Li4ZrS4 (I-42m) by WC => C13 16.53 GPa, C33 24.63 GPa, C44 9.04 GPa, Poisson's ratio (Voigt–Reuss–Hill average) 0.288, longitudinal acoustic velocity (polycrystalline average) 4.368 km s⁻¹, polycrystalline transverse sound velocity 2.385 km s⁻¹